Calculated properties

amorphous oxide with a metal composition of In:Ga:Zn = 1:1:2, O atom (neighbours Ga at 1.83 Å (which has 4 O), Ga at 1.85 Å (4 O), Zn at 2.14 Å (4 O); 3.19 Å from the defect) at an O vacancy (charge 0; the missing O was bonded to 1 In and 2 Zn; nearest metals Zn at 1.9 Å, Zn at 2.0 Å, Ga at 2.7 Å, In at 2.7 Å and Zn at 3.5 Å); r2SCAN ΔSCF (remark: not checked against measurements; a learned potential made the glass); O 1s core-level shift (CLS) from the mean O binding energy in the pristine film 0.35 eV
Hf₀.₅Zr₀.₅O₂ on SiO₂/Si(001), O atom (bonded to 1 Si at 1.63 Å and 1 Zr at 1.94 Å with an angle of 130°; 3.1 Å from the defect's centre; 2.2 Å into the amorphous SiO2 from the SiO2/Hf0.5Zr0.5O2 interface nearest the channel's lower face) at interstitial H (charge -1; 2.5 Å into the amorphous SiO2 from the SiO2/Hf0.5Zr0.5O2 interface nearest the channel's lower face) in a stack; HSE06 ΔSCF (remark: atoms' shifts narrowly missed their lab check; one small model of the interface; atoms move off their sites); O 1s binding energy shift with respect to the same atom without the defect 0.05 eV
amorphous Al₂O₃ with an amorphous ZrO₂ overlayer, O atom (bonded to 4 Zr at 2.04 to 2.30 Å; 2.4 Å from the defect's centre; 6.0 Å into the amorphous ZrO2 from the other interface) at an O vacancy (charge +1; spin moment 1 μB; 5.7 Å into the amorphous ZrO2 from the interface) in a stack; PBEsol ΔSCF on HSE06 geometries (remark: atoms' shifts narrowly missed their lab check; one small model of the interface; the mean of any spin-split line); O 1s CLS vs. mean BE inside defect-free a-ZrO₂ 0.87 eV
amorphous Al2O3 on amorphous InGaZn4O7, O atom (bonded to 3 Zn at 1.96 to 2.07 Å and 1 In at 2.15 Å; 2.7 Å from the defect's centre; 2.8 Å into the amorphous InGaZn4O7 from the interface) at an O vacancy (charge 0; 2.2 Å into the amorphous InGaZn4O7 from the interface) in a stack; r2SCAN ΔSCF on HSE06 geometries (remark: atoms' shifts narrowly missed their lab check; one small model of the interface); O 1s binding energy shift with respect to the same atom without the defect -0.06 eV
α-quartz SiO2 in P3221, Al on Si's site next to S on O's site, charge +3, atom: O with 1 Si at 1.77 Å, 1 S at 1.78 Å and 1 Al at 1.85 Å, 1.5 Å from the defect; PBEsol ΔSCF on r2SCAN geometries (remark: such values missed their lab check); O 1s core-level shift relative to the perfect crystal 4.11 eV
amorphous gallium zinc oxide with an atomic Ga:Zn ratio of 1:5, O atom (neighbours Ga at 1.89 Å (which has 5 O), Zn at 1.90 Å (4 O), Zn at 1.94 Å (4 O); 3.25 Å from the defect) at an O vacancy holding two H (charge 0; as two H on metals; the missing O was bonded to 1 Ga and 3 Zn; nearest metals Zn at 1.6 Å, Ga at 2.0 Å, Zn at 2.2 Å, Zn at 2.3 Å and Ga at 3.3 Å); LAK ΔSCF on r2SCAN geometries (remark: not checked against measurements; a learned potential made the glass); O 1s core-level shift (CLS) from the mean O binding energy in the pristine film -0.34 eV
amorphous indium gallium oxide with an atomic In:Ga ratio of 1:2, O atom (of a hydroxyl; neighbours Ga at 1.86 Å (which has 4 O), Ga at 1.88 Å (5 O); H at 0.994 Å; 0.99 Å from the defect) at interstitial H (charge +1; as a hydroxyl; nearest metals Ga at 2.5 Å, Ga at 2.6 Å, Ga at 2.8 Å, Ga at 2.9 Å and In at 3.1 Å); r2SCAN ΔSCF (remark: a learned potential made the glass; includes a lasting rearrangement of the glass; without the cell's charged background, about 0.2 eV higher per unit of positive charge); O 1s core-level shift (CLS) from the mean O binding energy in the pristine film 1.60 eV
amorphous Al2O3 on amorphous InGa3Zn2O8, O atom (bonded to 3 Al at 1.80 to 1.89 Å; 4.8 Å into the amorphous Al2O3 from the interface) in a stack; HSE06 ΔSCF (remark: atoms' shifts narrowly missed their lab check; one small model of the interface); O 1s chemical shift from the average binding energy in the bulk-like region of the amorphous Al₂O₃ -0.57 eV
amorphous oxide with a metal composition of In:Ga:Zn = 3:1:1, O atom (neighbours Zn at 1.89 Å (which has 4 O), In at 2.19 Å (6 O), In at 2.21 Å (5 O), In at 2.27 Å (5 O); 3.0 Å from the defect) at an O vacancy (charge 0; the missing O was bonded to 3 In and 1 Zn; nearest metals In at 2.0 Å, In at 2.1 Å, Zn at 2.5 Å, In at 2.7 Å and Zn at 2.9 Å); HSE06 ΔSCF on r2SCAN geometries (remark: not checked against measurements; a learned potential made the glass; it may ionize in a larger cell); O 1s core-level shift (CLS) from the mean O binding energy in the pristine film -0.36 eV
hydroxylated monoclinic HfO₂(-111) surface (2.3 terminal OH/nm², 2.3 bridging OH/nm²), O atom (bonded to C and Hf, and to Hf of the surface; one of 2 alike) of intact adsorbed Hf(OiPr)4, adsorption density 0.57 nm⁻²; r2SCAN ΔSCF on r2SCAN+rVV10 geometries (remark: not checked against measurements); core-level O 1s binding-energy shift (relative to O bonded to C and Hf in gaseous Hf(OiPr)4) -0.16 eV; initial-state part of the O 1s shift (relative to O bonded to C and Hf in gaseous Hf(OiPr)4) 0.97 eV; final-state (screening) part of the O 1s shift (relative to O bonded to C and Hf in gaseous Hf(OiPr)4) -1.13 eV
amorphous InGaZn₄O₇ with an amorphous HfO₂ overlayer, O atom (bonded to 1 Ga at 1.84 Å and 3 Zn at 2.01 to 2.13 Å; 3.0 Å from the defect's centre; 4.0 Å into the amorphous InGaZn4O7 from the interface) at an O vacancy with added 2 F (charge 0; 1.3 Å into the amorphous InGaZn4O7 from the interface) in a stack; PBEsol ΔSCF on HSE06 geometries (remark: atoms' shifts narrowly missed their lab check; one small model of the interface); O 1s binding energy shift with respect to the same atom without the defect -0.32 eV; O 1s core-level shift in the initial-state approximation, with respect to the same atom in the absence of the defect -0.39 eV; final-state (screening) contribution to the O 1s binding energy shift relative to the same atom in the defect-free structure 0.07 eV
amorphous InGa₃Zn₂O₈ with an amorphous HfO₂ overlayer, O atom (bonded to 1 Ga at 1.81 Å and 2 Zn at 1.92 to 1.93 Å; 5.3 Å from the defect's centre; 0.3 Å into the amorphous InGa3Zn2O8 from the interface) at an O vacancy (charge 0; 1.1 Å into the amorphous HfO2 from the interface) in a stack; r2SCAN ΔSCF on HSE06 geometries (remark: atoms' shifts narrowly missed their lab check; one small model of the interface); O 1s binding energy shift with respect to the same atom without the defect 0.02 eV
W(110)/amorphous Al₂O₃/W(110) with an excess of 6.2 O atoms nm⁻², O atom (bonded to 1 Si at 1.61 Å and 2 Al at 1.83 to 1.97 Å; bonded to the added Si; 3.8 Å into the amorphous Al2O3 from the electrode's outer plane) at Si on Al's site (3.1 Å into the amorphous Al2O3 from the electrode's outer plane) in a stack; LAK ΔSCF on r2SCAN geometries (remark: atoms' shifts narrowly missed their lab check; one small model of the interface; the stack has a lower, rebuilt form; includes a wider rearrangement of the stack); O 1s binding energy shift with respect to the same atom without the defect 0.97 eV
SiO2 on the polar faces of GaN, O atom (bonded to 2 Si at 1.59 to 1.60 Å with an angle of 154°; 4.3 Å from the defect's centre; 1.4 Å into the amorphous SiO2 from the interface at the N face (000-1) of GaN) at an O vacancy (charge 0; 1.3 Å into the amorphous SiO2 from the interface at the N face (000-1) of GaN) in a stack; HSE06 ΔSCF (remark: atoms' shifts narrowly missed their lab check; one small model of the interface); O 1s binding energy shift with respect to the same atom without the defect 0.02 eV
amorphous InGaZnO4, O atom (neighbours Ga at 1.85 Å (which has 4 O), Zn at 1.91 Å (4 O), In at 2.16 Å (5 O); 1.68 Å from the defect) at an O vacancy (charge +2; the missing O was bonded to 1 In, 1 Ga and 2 Zn; nearest metals Zn at 1.9 Å, Ga at 2.0 Å, Zn at 2.4 Å, In at 2.5 Å and Ga at 3.2 Å); r2SCAN ΔSCF (remark: not checked against measurements; a learned potential made the glass; without the cell's charged background, about 0.2 eV higher per unit of positive charge); O 1s core-level shift (CLS) from the mean O binding energy in the pristine film 0.20 eV
H–Si(100)(2×1) with one Si–H bond per dimer atom, O atom (in Cl2OV; bonded to V) of the adsorbed product of the step Si-H* + VOCl3 → Si-VOCl2* + HCl, adsorption density 0.85 nm⁻²; r2SCAN ΔSCF on r2SCAN+rVV10 geometries (remark: not checked against measurements; the product may have lower forms; less sure, as electrons probably drifted into a level that the hole pulls down); O 1s core-level shift (CLS) from the line of O bound to V in gas-phase VOCl₃ -3.15 eV; final-state contribution to the O 1s core-level shift relative to O bonded to V in gas-phase VOCl₃ -2.33 eV
amorphous indium gallium oxide with an atomic In:Ga ratio of 1:1, O atom (neighbours Ga at 1.90 Å (which has 3 O), In at 2.10 Å (6 O), In at 2.17 Å (6 O); 2.13 Å from the defect) at an O vacancy (charge 0; the missing O was bonded to 1 In and 2 Ga; nearest metals Ga at 1.5 Å, Ga at 1.7 Å, In at 2.3 Å, In at 3.5 Å and In at 3.6 Å); HSE06 ΔSCF on r2SCAN geometries (remark: not checked against measurements; a learned potential made the glass); O 1s core-level shift (CLS) from the mean O binding energy in the pristine film -0.79 eV
amorphous In-Zn oxide (In:Zn = 5:1), O atom (neighbours In at 2.10 Å (which has 6 O), In at 2.15 Å (5 O), In at 2.29 Å (5 O), In at 2.42 Å (6 O)), defect-free, quenched sample 5; LAK ΔSCF on r2SCAN geometries (remark: not checked against measurements; a learned potential made the glass); O 1s core-level shift (CLS) from the mean O binding energy in the pristine film 0.22 eV
Si₂N₂O/Si(001) interface, O atom (bonded to 2 Si at 1.59 to 1.66 Å with an angle of 167°; 2.6 Å from the defect's centre; 0.3 Å into the amorphous Si2N2O from the interface) at an O vacancy (charge 0; 0.1 Å into the Si from the interface) in a stack; HSE06 ΔSCF (remark: atoms' shifts narrowly missed their lab check; one small model of the interface); O 1s binding energy shift with respect to the same atom without the defect -0.23 eV
amorphous oxide with a metal composition of In:Ga:Zn = 2:1:1, O atom (neighbours Ga at 1.84 Å (which has 5 O), In at 2.11 Å (6 O), In at 2.30 Å (6 O), In at 2.39 Å (5 O); 2.74 Å from the defect) at interstitial H (charge -1; as H on metal; nearest metals In at 1.8 Å, Ga at 1.9 Å, Ga at 2.7 Å, Ga at 3.2 Å and In at 3.2 Å); r2SCAN ΔSCF (remark: not checked against measurements; a learned potential made the glass; the structure isn't a minimum in HSE06; usually not the lowest form at this charge; includes a lasting rearrangement of the glass; without the cell's charged background, about 0.2 eV higher per unit of positive charge); O 1s core-level shift (CLS) from the mean O binding energy in the pristine film -0.26 eV
amorphous indium zinc oxide with an atomic In:Zn ratio of 1:5, O atom (of a hydroxyl; neighbours Zn at 2.03 Å (which has 4 O), Zn at 2.04 Å (4 O), In at 2.42 Å (6 O); H at 1.001 Å; 1.0 Å from the defect) at interstitial H (charge -1; as a hydroxyl; nearest metals Zn at 2.4 Å, Zn at 2.4 Å, In at 2.6 Å, Zn at 2.7 Å and In at 2.9 Å); LAK ΔSCF on r2SCAN geometries (remark: a learned potential made the glass; it may ionize in a larger cell; metals trap two of the electrons, and in HSE06 such forms are almost never as stable as charge +1; without the cell's charged background, about 0.2 eV higher per unit of positive charge); O 1s core-level shift (CLS) from the mean O binding energy in the pristine film 1.15 eV
amorphous Al₂O₃ capacitor with TaN(001) electrodes and 4.8 excess O atoms per nm², O atom (bonded to 3 Al at 1.75 to 1.84 Å; 2.8 Å from the defect's centre; 3.6 Å into the amorphous Al2O3 from the electrode's outer plane) at interstitial O (2.0 Å into the amorphous Al2O3 from the electrode's outer plane) in a stack; LAK ΔSCF on r2SCAN geometries (remark: atoms' shifts narrowly missed their lab check; one small model of the interface; the stack has a lower, rebuilt form; includes a wider rearrangement of the stack; atoms move off their sites); O 1s binding energy shift with respect to the same atom without the defect 0.66 eV
MgO in Fm-3m, B on Mg's site next to a vacancy of O, charge +1, atom: O with 1 B at 1.43 Å and 4 Mg at 2.15 to 2.25 Å, 1.4 Å from the defect; HSE06 ΔSCF on r2SCAN geometries (remark: such values missed their lab check); O 1s core-level shift relative to the perfect crystal 1.94 eV
corundum (Al₂O₃), Ge substituting for Al next to La substituting for Al (Ge_Al–La_Al), charge -1, atom: O with 2 Al at 1.79 to 1.90 Å, 1 La at 2.13 Å and 1 Ge at 2.20 Å, 2.1 Å from the defect; HSE06 ΔSCF on r2SCAN geometries (remark: such values missed their lab check); O 1s core-level shift relative to the perfect crystal -1.63 eV
amorphous In-Ga-Zn oxide (In:Ga:Zn = 1:2:1), O atom (neighbours Ga at 1.82 Å (which has 4 O), Ga at 1.85 Å (4 O), Zn at 1.97 Å (4 O)), defect-free, quenched sample 5; HSE06 ΔSCF on r2SCAN geometries (remark: not checked against measurements; a learned potential made the glass); O 1s core-level shift (CLS) from the mean O binding energy in the pristine film 0.01 eV
amorphous InGaZnO₄ with an amorphous SiO₂ overlayer, O atom (bonded to 1 H at 0.99 Å, 1 Si at 1.69 Å and 1 Zn at 2.05 Å; bonded to the added H; 0.2 Å into the amorphous InGaZnO4 from the interface) at an O vacancy with added H and F (charge +2; 0.3 Å into the amorphous InGaZnO4 from the interface) in a stack; HSE06 ΔSCF (remark: atoms' shifts narrowly missed their lab check; one small model of the interface; includes a wider rearrangement of the stack); O 1s CLS vs. mean BE inside defect-free a-InGaZnO₄ 3.61 eV
uncovered (111) face of aluminum, O atom (in C5H7O2; bonded to C, and to Al of the surface; one of 2 alike) of the adsorbed product of the step Cu(acac)2 → Cu(acac)* + acac*, adsorption density 0.91 nm⁻²; r2SCAN ΔSCF on r2SCAN+rVV10 geometries (remark: not checked against measurements; the product may have lower forms); O 1s BE shift from O with 2 bonded H neighbors in H₂O vapor (WF of the adsorbate-free surface added) -4.04 eV; O 1s binding-energy shift excluding final-state relaxation, with the pre-adsorption surface work function added (reference: O bonded to 2 H in gas-phase H₂O) 0.94 eV; final-state (FS) term of the O 1s CLS (ref. O bound to 2 H in H₂O gas, adsorbate-free surface WF added) -4.98 eV
SiO2 on Si0.75Ge0.25(001) strained to Si, O atom (bonded to 2 Si at 1.59 to 1.70 Å with an angle of 161°; 2.4 Å from the defect's centre; 0.4 Å into the Si0.75Ge0.25 from the interface) at a Ge vacancy (charge 0; 2.1 Å into the Si0.75Ge0.25 from the interface) in a stack; PBEsol ΔSCF on HSE06 geometries (remark: atoms' shifts narrowly missed their lab check; one small model of the interface; the alloy is an ordered stand-in); O 1s binding energy shift with respect to the same atom without the defect -0.76 eV; O 1s core-level shift in the initial-state approximation, with respect to the same atom in the absence of the defect -0.51 eV; final-state (screening) contribution to the O 1s binding energy shift relative to the same atom in the defect-free structure -0.25 eV
amorphous In₃GaZn₂O₈ with an amorphous HfO₂ overlayer, O atom (bonded to 1 H at 0.97 Å, 1 Ga at 1.90 Å and 1 In at 2.21 Å; bonded to the added H; 6.3 Å into the amorphous In3GaZn2O8 from the interface) at W on In's site with added H (charge +4; 4.5 Å into the amorphous In3GaZn2O8 from the interface) in a stack; r2SCAN ΔSCF on HSE06 geometries (remark: atoms' shifts narrowly missed their lab check; one small model of the interface; includes a wider rearrangement of the stack); O 1s CLS vs. mean BE inside defect-free a-In₃GaZn₂O₈ 2.67 eV
layer of (001)-oriented m-HfO₂ with an amorphous SiO₂ underlayer, O atom (bonded to 2 Si at 1.60 to 1.61 Å with an angle of 138°; 5.3 Å from the defect's centre; 4.5 Å into the amorphous SiO2 from the interface) at an O vacancy (charge 0; 2.0 Å into the amorphous SiO2 from the interface) in a stack; HSE06 ΔSCF (remark: atoms' shifts narrowly missed their lab check; one small model of the interface); O 1s binding energy shift with respect to the same atom without the defect -0.13 eV
amorphous In₃GaZn₂O₈ with an amorphous Al₂O₃ overlayer, O atom (bonded to 3 Al at 1.73 to 1.89 Å; 2.9 Å from the defect's centre; 3.2 Å into the amorphous Al2O3 from the interface) at an O vacancy with added N (charge -1; 5.3 Å into the amorphous Al2O3 from the interface) in a stack; PBEsol ΔSCF on HSE06 geometries (remark: atoms' shifts narrowly missed their lab check; one small model of the interface); O 1s CLS vs. mean BE inside defect-free a-Al₂O₃ -0.73 eV; initial-state (IS) core-level shift ΔEIS of O 1s, with the mean binding energy inside the defect-free amorphous Al₂O₃ taken as zero -0.79 eV; total minus initial-state O 1s BE shift, both measured from the mean line inside the amorphous Al₂O₃ with the defect absent 0.06 eV
amorphous In-Ga-Zn oxide (In:Ga:Zn = 1:3:6), O atom (neighbours Zn at 1.90 Å (which has 4 O), Zn at 1.92 Å (4 O), Zn at 1.96 Å (4 O), Zn at 2.34 Å (4 O); 2.35 Å from the defect) at an O vacancy (charge 0; the missing O was bonded to 1 Ga and 3 Zn; nearest metals Zn at 1.5 Å, Ga at 1.6 Å, Zn at 2.0 Å, Zn at 2.7 Å and Zn at 3.5 Å); LAK ΔSCF on r2SCAN geometries (remark: not checked against measurements; a learned potential made the glass); O 1s core-level shift (CLS) from the mean O binding energy in the pristine film -0.13 eV